DFT results

optB88-vdW//rev-vdW-DF2 gives cyclo[C(CH2CH3)CH2CH2CH2CH2CH]* → cyclo[C(CH2CH3)CH2CH2CH2CHCH]* + H* on Ru(10-15) (remark: the same calculation in rev-vdW-DF2 missed its lab check) a forward activation barrier from the adsorbed reactant of 0.08 eV and an apparent activation barrier, referenced to the gas-phase reactant of -1.99 eV.
r2SCAN+rVV10//rev-vdW-DF2 predicts that Mo(CO)* → Mo* + CO* on the Mo(111) surface (remark: the same calculation in rev-vdW-DF2 missed its lab check) has a forward activation barrier from the adsorbed reactant of 0.20 eV.